Simulation summary

Within r2SCAN-D4//ωB97X-D3(BJ), Cl⁻ formation from gaseous RuCl₂(CO)₃ by electron-induced ion-pair dissociation, leaving RuCl(CO)₃⁺ (remark: not checked against measurements) is found to have a thermodynamic threshold energy at 0 K of 7.56 eV.
the gas-phase dissociative electron attachment e⁻ + RhCl2Br → RhCl2⁻ + Br was studied in CCSD(T)//ωB97X-D3(BJ) (remark: not checked against measurements; a ground state's spin is unsure), where its thermodynamic threshold energy at 0 K equals -1.74 eV.
dissociative electron attachment to gas-phase WF₃Cl₃ yielding WF₂Cl₃⁻ + F was studied in PBE0-D3(BJ)//ωB97X-D3(BJ) (remark: not checked against measurements), where its thermodynamic threshold energy at 0 K equals 1.07 eV.
Within CCSD(T)//ωB97X-D3(BJ), the gas-phase ion-pair formation e⁻ + GaClI2 → GaI2⁺ + Cl⁻ + e⁻ (remark: not checked against measurements) is found to have a thermodynamic threshold energy at 0 K of 7.81 eV.
the reaction AlOCl(g) + e⁻ → AlO(g) + Cl⁻(g) was studied in B2GP-PLYP-D3(BJ)//ωB97X-D3(BJ) (remark: not checked against measurements), where its thermodynamic threshold energy at 0 K equals 0.99 eV.
Within CCSD(T)//ωB97X-D3(BJ), the gas-phase dissociative ionization e⁻ + BMe3(OH2) → BMe2(OH2)⁺ + CH3 + 2 e⁻ (remark: not checked against measurements) is found to have a thermodynamic threshold energy at 0 K of 8.91 eV.
Within ωB97M-V//ωB97X-D3(BJ), the gas-phase ion-pair formation e⁻ + SiCpF3 → SiF3⁻ + Cp⁺ + e⁻ (remark: not checked against measurements) is found to have a thermodynamic threshold energy at 0 K of 9.31 eV.
Within r2SCAN-D4//ωB97X-D3(BJ), the gas-phase dissociative electron attachment e⁻ + ZnMeF → ZnMe + F⁻ (remark: not checked against measurements) is found to have a thermodynamic threshold energy at 0 K of 2.20 eV.
F⁻ formation from gaseous InFBr by electron-induced ion-pair dissociation, leaving InBr⁺ was studied in r2SCAN-D4//ωB97X-D3(BJ) (remark: not checked against measurements), where its thermodynamic threshold energy at 0 K equals 8.83 eV.
Within r2SCAN-D4//ωB97X-D3(BJ), ion-pair production in the gas phase (e + FeH(CO) → CO⁺ + FeH⁻ + e) (remark: not checked against measurements) is found to have a thermodynamic threshold energy at 0 K of 14.88 eV.
Within r2SCAN-D4//ωB97X-D3(BJ), the gas-phase ion-pair formation e⁻ + Nb(NtBu)Br → Nb(NtBu)⁺ + Br⁻ + e⁻ (remark: not checked against measurements) is found to have a thermodynamic threshold energy at 0 K of 7.27 eV.
the gas-phase DI channel e⁻ + SnH₂I₂ → 2e⁻ + SnH₂I⁺ + I was studied in CCSD(T)//ωB97X-D3(BJ) (remark: not checked against measurements), where its thermodynamic threshold energy at 0 K equals 10.15 eV.
Within CCSD(T)//ωB97X-D3(BJ), dissociative electron attachment to gas-phase C₂Cl₄ yielding CCl₂CCl⁻ + Cl (parent molecule: tetrachloroethylene) (remark: not checked against measurements) is found to have a thermodynamic threshold energy at 0 K of 1.15 eV.
the gas-phase dissociative ionization e⁻ + AlCl3(PMe3) → AlCl2(PMe3) + Cl⁺ + 2 e⁻ was studied in PBE0-D3(BJ)//ωB97X-D3(BJ) (remark: not checked against measurements), where its thermodynamic threshold energy at 0 K equals 18.14 eV.
the gas-phase ion-pair formation e⁻ + MoCl2(OEt) → MoCl2⁻ + OEt⁺ (rearranged) + e⁻ was studied in B2GP-PLYP-D3(BJ)//ωB97X-D3(BJ) (remark: not checked against measurements), where its thermodynamic threshold energy at 0 K equals 7.93 eV.
Within CCSD(T)//ωB97X-D3(BJ), the gas-phase dissociative ionization e⁻ + ZrCpH2 → ZrH2 + Cp⁺ + 2 e⁻ (remark: not checked against measurements) is found to have a thermodynamic threshold energy at 0 K of 13.26 eV.